Relaxed structures from a DFT study of Re on W's site at the 1/2⟨111⟩ screw dislocation in W (Im-3m)

They can include metastable forms and reference structures, such as a clean host or a free molecule. Learned potentials proposed many of the starting structures, and made any amorphous part.

The defect in the dipole's cell (ReW692), relaxed in PBEsol with the first 510 atoms held:
693
Lattice="27.0911 -24.573 1.3645 27.0911 24.573 -1.3645 0 0 8.1959" pbc="T T T"
W 27.739 21.22 -1.048
W 14.846 12.286 -0.56
W 38.057 12.286 -0.622
W 18.725 10.058 -0.394
W 34.188 10.056 -0.444
W 18.725 14.513 -0.394
W 34.188 14.516 -0.444
W 18.73 5.598 -0.292
W 22.596 7.825 -0.271
W 30.321 7.82 -0.297
W 26.46 10.053 -0.285
W 22.595 12.285 -0.315
W 30.324 12.285 -0.341
W 26.46 14.517 -0.285
W 22.596 16.746 -0.27
W 30.321 16.75 -0.297
W 30.312 3.35 -0.165
W 26.457 5.587 -0.202
W 26.457 18.983 -0.201
W 30.312 21.222 -0.164
W 18.73 1.13 -0.056
W 9.648 3.382 -0.082
W 22.593 3.359 -0.137
W 44.512 5.593 -0.102
W 26.447 1.117 -0.048
W 26.448 23.455 -0.047
W 40.648 3.377 0.072
W 9.663 7.834 0.073
W 34.16 -3.37 0.227
W 14.889 -1.138 0.218
W 38.027 -1.144 0.23
W 40.638 7.83 0.151
W 47.11 -3.366 0.29
W 13.558 5.616 0.33
W 13.552 10.061 0.293
W 4.501 -1.111 0.377
W 43.255 -1.134 0.372
W 50.966 -1.122 0.412
W 36.764 5.599 0.416
W 36.767 10.057 0.356
W 36.767 14.515 0.355
W 14.84 -5.6 0.491
W 8.349 1.134 0.536
W 47.103 1.11 0.531
W 17.436 7.83 0.506
W 32.897 7.823 0.546
W 17.432 12.285 0.46
W 32.9 12.285 0.502
W 32.897 16.749 0.546
W 38.052 -10.062 0.614
W 38.046 -5.617 0.577
W 4.494 3.365 0.618
W 21.306 10.056 0.584
W 29.036 10.053 0.603
W 25.172 12.285 0.616
W 21.306 14.514 0.584
W 29.035 14.518 0.603
W 13.577 1.143 0.677
W 36.715 1.137 0.689
W 17.444 3.369 0.681
W 32.885 3.353 0.693
W 21.307 5.595 0.679
W 29.031 5.586 0.688
W 25.172 7.822 0.658
W 25.172 16.748 0.659
W 21.307 18.976 0.68
W 29.031 18.985 0.689
W 10.966 -7.831 0.756
W 41.941 -7.835 0.835
W 10.956 -3.378 0.835
W 25.167 3.355 0.781
W 43.236 3.365 0.773
W 25.166 21.217 0.783
W 21.302 1.125 0.865
W 29.02 1.113 0.852
W 8.365 5.604 0.854
W 43.219 7.826 0.924
W 7.092 -5.594 1.009
W 41.956 -3.383 0.989
W 17.446 -1.116 1.026
W 32.874 -1.131 0.963
W 45.821 -5.601 1.074
W 39.346 1.143 1.141
W 12.257 3.415 1.137
W 39.347 5.603 1.138
W 12.257 7.837 1.137
W 39.348 10.059 1.138
W 32.874 -18.973 1.198
W 49.684 -3.36 1.23
W 7.067 -1.116 1.246
W 36.739 -3.383 1.285
W 45.821 -1.131 1.311
W 16.141 10.059 1.327
W 35.477 12.286 1.317
W 16.141 14.512 1.328
W 36.754 -7.834 1.438
W 13.556 -3.378 1.437
W 3.211 1.126 1.408
W 49.675 1.114 1.422
W 16.149 5.603 1.419
W 35.477 7.826 1.351
W 35.476 16.746 1.351
W 13.547 -12.287 1.528
W 36.758 -12.287 1.467
W 13.547 -7.831 1.515
W 35.459 3.365 1.501
W 20.017 7.828 1.501
W 23.884 10.054 1.53
W 31.611 10.053 1.461
W 20.015 12.285 1.454
W 27.748 12.285 1.518
W 23.884 14.516 1.531
W 31.611 14.518 1.461
W 20.017 16.743 1.502
W 10.935 1.141 1.594
W 41.98 1.137 1.584
W 7.069 3.37 1.591
W 45.81 3.354 1.582
W 23.882 5.591 1.617
W 31.605 5.588 1.551
W 27.747 7.82 1.56
W 27.747 16.75 1.561
W 23.882 18.98 1.618
W 31.605 18.983 1.552
W 40.643 -10.062 1.658
W 40.648 -5.617 1.696
W 16.163 1.133 1.737
W 31.592 1.111 1.744
W 20.019 3.365 1.655
W 27.739 3.351 1.683
W 27.739 21.22 1.684
W 9.673 -5.6 1.781
W 23.876 1.121 1.778
W 27.728 -23.452 1.859
W 44.527 -7.831 1.871
W 35.441 -1.134 1.903
W 10.956 5.617 1.943
W 41.931 5.599 1.859
W 41.928 10.058 1.919
W 23.865 -21.221 1.955
W 44.535 -3.37 2.048
W 40.669 -1.142 2.046
W 5.793 -3.355 2.058
W 16.145 -3.365 2.138
W 9.624 -1.138 2.056
W 38.057 7.83 2.124
W 38.057 12.286 2.11
W 35.455 -5.603 2.22
W 1.929 -1.114 2.218
W 48.393 -1.127 2.232
W 38.048 3.378 2.202
W 14.85 7.834 2.201
W 14.846 12.286 2.172
W 35.463 -14.513 2.311
W 5.783 1.13 2.329
W 52.247 1.117 2.321
W 18.725 10.058 2.338
W 34.188 10.056 2.288
W 18.725 14.513 2.338
W 34.188 14.516 2.288
W 44.537 1.116 2.394
W 14.865 3.382 2.354
W 48.383 3.351 2.439
W 18.73 5.598 2.44
W 34.182 5.592 2.377
W 30.321 7.82 2.435
W 26.46 10.053 2.447
W 22.595 12.285 2.417
W 30.324 12.285 2.391
W 26.46 14.517 2.447
W 30.321 16.75 2.435
W 39.348 -12.287 2.501
W 12.256 -10.059 2.502
W 39.347 -7.838 2.502
W 12.257 -5.603 2.502
W 39.347 -3.416 2.502
W 12.258 -1.144 2.499
W 26.457 5.587 2.53
W 22.596 7.825 2.461
W 22.596 16.746 2.462
W 26.457 18.983 2.531
W 34.158 1.115 2.613
W 9.648 3.382 2.65
W 22.593 3.359 2.595
W 30.312 3.35 2.567
W 44.512 5.593 2.63
W 30.312 21.222 2.568
W 18.73 1.13 2.676
W 26.447 1.117 2.684
W 26.448 23.455 2.685
W 43.239 -5.604 2.786
W 40.648 3.377 2.804
W 9.663 7.834 2.805
W 26.437 -21.217 2.856
W 8.368 -3.366 2.867
W 40.638 7.83 2.883
W 34.16 -3.37 2.959
W 47.11 -3.366 3.022
W 14.889 -1.138 2.95
W 38.027 -1.144 2.962
W 13.552 10.061 3.025
W 34.168 -16.743 3.132
W 4.501 -1.111 3.109
W 43.255 -1.134 3.104
W 50.966 -1.122 3.144
W 13.558 5.616 3.062
W 36.764 5.599 3.148
W 36.767 10.057 3.088
W 36.767 14.515 3.087
W 14.84 -5.6 3.223
W 17.436 7.83 3.238
W 17.432 12.285 3.192
W 32.9 12.285 3.234
W 38.052 -14.512 3.345
W 38.052 -10.062 3.346
W 38.046 -5.617 3.309
W 8.349 1.134 3.268
W 47.103 1.11 3.263
W 32.897 7.823 3.278
W 21.306 10.056 3.316
W 29.036 10.053 3.335
W 25.172 12.285 3.348
W 21.306 14.514 3.316
W 29.035 14.518 3.335
W 32.897 16.749 3.278
W 13.577 1.143 3.409
W 36.715 1.138 3.421
W 4.494 3.365 3.35
W 17.444 3.369 3.413
W 32.885 3.353 3.425
W 21.307 5.595 3.411
W 29.031 5.586 3.42
W 25.172 7.822 3.39
W 25.172 16.748 3.391
W 21.307 18.976 3.412
W 29.031 18.985 3.421
W 10.966 -7.831 3.488
W 25.167 3.355 3.513
W 43.236 3.365 3.505
W 25.166 21.217 3.515
W 41.941 -7.835 3.567
W 10.956 -3.378 3.567
W 21.302 1.125 3.597
W 29.02 1.113 3.584
W 8.365 5.604 3.586
W 7.092 -5.594 3.741
W 41.956 -3.383 3.721
W 32.874 -1.131 3.695
W 43.219 7.826 3.656
W 29.011 -21.213 3.774
W 45.821 -5.601 3.806
W 17.446 -1.116 3.758
W 32.874 -18.973 3.93
W 39.346 1.143 3.873
W 12.257 3.415 3.869
W 39.347 5.603 3.87
W 12.257 7.837 3.869
W 39.348 10.059 3.87
W 36.739 -3.383 4.017
W 49.684 -3.36 3.962
W 7.067 -1.116 3.978
W 45.821 -1.131 4.042
W 35.477 12.286 4.049
W 3.211 1.126 4.14
W 35.477 7.826 4.083
W 16.141 10.059 4.059
W 16.141 14.512 4.06
W 35.476 16.746 4.083
W 36.758 -12.287 4.199
W 13.547 -7.831 4.247
W 36.754 -7.834 4.17
W 13.556 -3.378 4.169
W 49.675 1.114 4.154
W 35.459 3.365 4.233
W 16.149 5.603 4.151
W 20.017 7.828 4.233
W 31.611 10.053 4.193
W 20.015 12.285 4.186
W 31.611 14.518 4.193
W 20.017 16.743 4.234
W 13.547 -12.287 4.26
W 10.935 1.141 4.326
W 41.98 1.137 4.316
W 7.069 3.37 4.323
W 45.811 3.354 4.314
W 23.882 5.591 4.349
W 31.605 5.588 4.283
W 27.747 7.82 4.292
W 23.884 10.054 4.262
W 27.748 12.285 4.25
W 23.884 14.516 4.263
W 27.747 16.75 4.293
W 31.605 18.983 4.283
W 40.643 -10.062 4.39
W 40.648 -5.617 4.428
W 20.019 3.365 4.387
W 27.739 3.351 4.415
W 23.882 18.98 4.35
W 27.739 21.22 4.416
W 9.673 -5.6 4.513
W 16.163 1.133 4.469
W 23.876 1.121 4.51
W 31.592 1.111 4.475
W 27.728 -23.452 4.591
W 44.527 -7.831 4.603
W 35.441 -1.134 4.635
W 41.931 5.599 4.591
W 23.865 -21.221 4.687
W 10.956 5.617 4.675
W 41.928 10.058 4.651
W 5.793 -3.355 4.79
W 44.535 -3.37 4.78
W 9.624 -1.138 4.788
W 40.669 -1.142 4.778
W 38.057 12.286 4.842
W 16.145 -3.365 4.87
W 38.048 3.378 4.934
W 14.85 7.834 4.933
W 38.057 7.83 4.856
W 14.846 12.286 4.904
W 35.463 -14.513 5.043
W 35.455 -5.603 4.952
W 1.929 -1.114 4.95
W 48.393 -1.127 4.964
W 34.188 10.056 5.02
W 34.188 14.516 5.02
W 5.783 1.13 5.061
W 44.537 1.116 5.126
W 52.247 1.117 5.053
W 14.865 3.382 5.086
W 34.182 5.592 5.109
W 18.725 10.058 5.07
W 22.595 12.285 5.149
W 30.324 12.285 5.123
W 18.725 14.513 5.07
W 39.348 -12.287 5.233
W 12.256 -10.059 5.234
W 39.347 -7.838 5.234
W 12.257 -5.603 5.234
W 39.347 -3.416 5.234
W 12.258 -1.144 5.231
W 48.383 3.351 5.171
W 18.73 5.598 5.172
W 22.596 7.825 5.193
W 30.321 7.82 5.167
W 26.46 10.053 5.179
W 26.46 14.517 5.179
W 22.596 16.746 5.194
W 30.321 16.75 5.167
W 34.158 1.115 5.345
W 22.593 3.359 5.327
W 30.312 3.35 5.299
W 26.457 5.587 5.262
W 26.457 18.983 5.263
W 30.312 21.222 5.3
W 18.73 1.13 5.408
W 26.447 1.117 5.416
W 9.648 3.382 5.382
W 44.512 5.593 5.362
W 26.448 23.455 5.417
W 43.239 -5.604 5.518
W 40.648 3.377 5.536
W 9.663 7.834 5.537
W 26.437 -21.217 5.588
W 8.368 -3.366 5.599
W 40.638 7.83 5.615
W 34.16 -3.37 5.691
W 14.889 -1.138 5.682
W 38.027 -1.144 5.694
W 47.11 -3.366 5.754
W 4.501 -1.111 5.841
W 43.255 -1.134 5.836
W 13.558 5.616 5.794
W 13.552 10.061 5.757
W 36.767 10.057 5.819
W 36.767 14.515 5.819
W 34.168 -16.743 5.864
W 50.966 -1.122 5.876
W 36.764 5.599 5.88
W 17.432 12.285 5.924
W 14.84 -5.6 5.955
W 38.046 -5.617 6.041
W 8.349 1.134 6
W 47.103 1.11 5.995
W 17.436 7.83 5.97
W 32.897 7.823 6.01
W 21.306 10.056 6.048
W 32.9 12.285 5.966
W 21.306 14.514 6.048
W 32.897 16.749 6.01
W 38.052 -14.512 6.077
W 38.052 -10.062 6.078
W 13.577 1.143 6.141
W 4.494 3.365 6.082
W 17.444 3.369 6.145
W 21.307 5.595 6.143
W 25.172 7.822 6.122
W 29.036 10.053 6.067
W 25.172 12.285 6.08
W 29.035 14.518 6.067
W 25.172 16.748 6.123
W 21.307 18.976 6.144
W 10.966 -7.831 6.22
W 36.715 1.138 6.153
W 25.167 3.355 6.245
W 32.885 3.353 6.157
W 43.236 3.365 6.237
W 29.031 5.586 6.152
W 29.031 18.985 6.153
W 25.166 21.217 6.247
W 41.941 -7.835 6.299
W 10.956 -3.378 6.299
W 21.302 1.125 6.329
W 29.02 1.113 6.316
W 8.365 5.604 6.318
W 32.874 -1.131 6.427
W 43.219 7.826 6.388
W 29.011 -21.213 6.506
W 7.092 -5.594 6.473
W 45.821 -5.601 6.538
W 41.956 -3.383 6.453
W 17.446 -1.116 6.49
W 39.346 1.143 6.604
W 12.257 3.415 6.601
W 39.347 5.603 6.602
W 12.257 7.837 6.601
W 39.348 10.059 6.602
W 32.874 -18.973 6.662
W 36.739 -3.383 6.749
W 49.684 -3.36 6.693
W 7.067 -1.116 6.71
W 45.821 -1.131 6.774
W 35.477 7.826 6.815
W 16.141 10.059 6.791
W 35.477 12.286 6.781
W 16.141 14.512 6.792
W 35.476 16.746 6.815
W 36.758 -12.287 6.931
W 36.754 -7.834 6.902
W 13.556 -3.378 6.901
W 3.211 1.126 6.872
W 49.675 1.114 6.886
W 16.149 5.603 6.883
W 31.611 10.053 6.925
W 20.015 12.285 6.918
W 31.611 14.518 6.926
W 13.547 -12.287 6.992
W 13.547 -7.831 6.979
W 41.98 1.137 7.048
W 35.459 3.365 6.965
W 45.81 3.354 7.046
W 31.605 5.588 7.015
W 20.017 7.828 6.965
W 27.747 7.82 7.024
W 23.884 10.054 6.994
W 27.748 12.285 6.982
W 23.884 14.516 6.995
W 20.017 16.743 6.966
W 27.747 16.75 7.025
W 31.605 18.983 7.016
W 40.643 -10.062 7.122
W 10.935 1.141 7.058
W 7.069 3.37 7.055
W 20.019 3.365 7.119
W 27.739 3.351 7.147
W 23.882 5.591 7.081
W 23.882 18.98 7.082
W 9.673 -5.6 7.245
W 40.648 -5.617 7.16
W 16.163 1.133 7.201
W 23.876 1.121 7.242
W 31.592 1.111 7.208
W 27.728 -23.452 7.323
W 44.527 -7.831 7.335
W 41.931 5.599 7.323
W 23.865 -21.221 7.419
W 35.441 -1.134 7.367
W 10.956 5.617 7.407
W 41.928 10.058 7.383
W 5.793 -3.355 7.522
W 44.535 -3.37 7.512
W 9.624 -1.138 7.52
W 40.669 -1.142 7.51
W 16.145 -3.365 7.602
W 38.057 7.83 7.588
W 35.455 -5.603 7.684
W 1.929 -1.114 7.682
W 48.393 -1.127 7.696
W 38.048 3.378 7.666
W 14.85 7.834 7.665
W 35.463 -14.513 7.775
W 5.783 1.13 7.793
W 52.247 1.117 7.785
W 14.865 3.382 7.819
W 34.182 5.592 7.841
W 44.537 1.116 7.858
W 48.383 3.351 7.903
W 39.348 -12.287 7.966
W 12.256 -10.059 7.966
W 39.347 -7.838 7.966
W 12.257 -5.603 7.966
W 39.347 -3.416 7.966
W 12.258 -1.144 7.963
W 34.158 1.115 8.077
W 43.239 -5.604 8.25
W 26.437 -21.217 8.32
W 8.368 -3.366 8.331
W 34.168 -16.743 8.596
W 38.052 -14.512 8.809
W 29.011 -21.213 9.238
W 18.72 -3.355 0.215
W 47.091 5.59 0.723
W 29.011 -3.36 1.044
W 25.157 -1.118 0.955
W 25.147 -18.984 1.108
W 25.147 -5.593 1.109
W 21.293 -3.352 1.072
W 21.283 -16.751 1.204
W 29.008 -16.746 1.177
W 25.144 -14.514 1.191
W 21.284 -12.284 1.248
W 29.007 -12.284 1.222
Re 25.145 -10.055 1.192
W 21.286 -7.823 1.204
W 29.005 -7.828 1.178
W 32.873 -5.599 1.199
W 32.879 -14.514 1.301
W 32.879 -10.059 1.302
W 17.422 -5.593 1.262
W 17.416 -14.516 1.351
W 17.417 -10.056 1.35
W 20.013 -1.112 1.896
W 27.728 -1.122 1.861
W 27.721 -18.98 2.021
W 27.72 -5.594 2.021
W 23.865 -3.353 1.956
W 31.585 -3.366 1.984
W 23.858 -16.75 2.078
W 31.586 -16.744 2.137
W 27.719 -14.515 2.107
W 23.858 -12.283 2.119
W 27.716 -10.055 2.107
W 23.86 -7.825 2.078
W 31.586 -7.829 2.138
W 20 -5.59 2.088
W 19.993 -14.518 2.178
W 31.589 -12.286 2.185
W 19.996 -10.054 2.176
W 16.128 -12.286 2.321
W 35.463 -10.06 2.312
W 16.129 -7.827 2.288
W 22.584 -1.115 2.787
W 30.302 -1.127 2.774
W 18.72 -3.354 2.947
W 26.437 -3.357 2.857
W 22.573 -18.985 2.951
W 30.297 -18.976 2.959
W 26.432 -16.748 2.979
W 22.568 -14.519 3.037
W 26.429 -12.281 3.019
W 22.575 -10.054 3.031
W 26.429 -7.829 2.976
W 22.573 -5.587 2.951
W 30.296 -5.597 2.96
W 18.707 -16.749 3.093
W 30.297 -14.514 3.054
W 18.706 -12.286 3.137
W 30.298 -10.057 3.056
W 18.708 -7.824 3.093
W 34.168 -7.831 3.134
W 34.172 -12.286 3.179
W 14.838 -10.058 3.283
W 47.09 5.59 3.455
W 25.157 -1.119 3.687
W 25.147 -18.983 3.84
W 25.146 -5.591 3.84
W 21.293 -3.353 3.804
W 29.01 -3.361 3.776
W 21.284 -16.75 3.936
W 29.008 -16.746 3.909
W 25.143 -14.515 3.922
W 25.144 -10.055 3.918
W 21.286 -7.822 3.935
W 29.006 -7.828 3.909
W 32.873 -5.599 3.931
W 32.878 -14.514 4.033
W 21.283 -12.285 3.979
W 29.008 -12.284 3.953
W 32.877 -10.059 4.034
W 17.422 -5.593 3.994
W 17.417 -14.516 4.083
W 17.418 -10.056 4.082
W 20.012 -1.112 4.628
W 27.728 -1.123 4.593
W 23.865 -3.353 4.688
W 31.584 -3.366 4.716
W 27.721 -18.98 4.753
W 23.858 -16.75 4.811
W 27.718 -14.514 4.838
W 27.716 -10.055 4.839
W 23.86 -7.825 4.81
W 20 -5.589 4.82
W 27.72 -5.595 4.752
W 31.586 -16.743 4.869
W 19.994 -14.518 4.91
W 23.858 -12.283 4.851
W 31.589 -12.286 4.918
W 19.997 -10.054 4.908
W 31.586 -7.829 4.871
W 35.463 -10.06 5.044
W 16.129 -7.827 5.02
W 16.128 -12.286 5.054
W 22.585 -1.115 5.519
W 30.302 -1.127 5.506
W 26.437 -3.357 5.589
W 22.573 -18.985 5.682
W 30.297 -18.976 5.691
W 26.432 -16.748 5.711
W 26.431 -7.827 5.714
W 22.575 -5.591 5.685
W 30.296 -5.597 5.691
W 18.72 -3.355 5.679
W 18.708 -16.749 5.825
W 22.571 -14.515 5.77
W 30.297 -14.515 5.786
W 26.43 -12.283 5.756
W 22.573 -10.054 5.769
W 30.294 -10.057 5.789
W 18.708 -7.824 5.824
W 18.705 -12.286 5.869
W 34.171 -12.286 5.911
W 34.167 -7.831 5.866
W 14.838 -10.058 6.015
W 47.09 5.589 6.187
W 25.157 -1.119 6.419
W 21.293 -3.352 6.536
W 29.01 -3.361 6.507
W 25.147 -18.983 6.572
W 29.008 -16.745 6.64
W 29.006 -7.827 6.643
W 25.148 -5.591 6.573
W 21.284 -16.75 6.668
W 25.144 -14.515 6.656
W 21.282 -12.284 6.713
W 29.007 -12.286 6.687
W 25.144 -10.055 6.662
W 21.285 -7.823 6.669
W 17.422 -5.593 6.727
W 32.873 -5.599 6.663
W 17.417 -14.516 6.815
W 32.878 -14.514 6.765
W 17.418 -10.056 6.814
W 32.878 -10.059 6.766
W 27.728 -1.122 7.325
W 23.865 -3.354 7.42
W 31.585 -3.366 7.448
W 20.012 -1.112 7.36
W 27.721 -18.98 7.485
W 23.858 -16.75 7.542
W 23.86 -7.827 7.547
W 27.722 -5.591 7.485
W 31.587 -16.744 7.601
W 19.994 -14.517 7.642
W 27.72 -14.517 7.571
W 23.859 -12.28 7.589
W 31.588 -12.286 7.649
W 19.993 -10.054 7.641
W 27.714 -10.056 7.577
W 31.585 -7.829 7.603
W 20 -5.59 7.552
W 16.127 -12.286 7.785
W 35.463 -10.06 7.776
W 16.128 -7.827 7.752
W 30.302 -1.127 8.238
W 26.437 -3.357 8.321
W 22.585 -1.115 8.251
W 22.573 -18.985 8.415
W 30.296 -18.976 8.423
W 26.432 -16.748 8.444
W 26.431 -7.826 8.446
W 22.574 -5.589 8.416
W 30.296 -5.597 8.424
W 22.57 -14.517 8.501
W 30.297 -14.515 8.518
W 26.43 -12.283 8.488
W 22.573 -10.054 8.501
W 30.296 -10.057 8.52
W 18.707 -16.749 8.557
W 18.705 -12.286 8.601
W 34.171 -12.286 8.643
W 18.708 -7.823 8.557
W 34.168 -7.831 8.598
W 14.838 -10.058 8.747
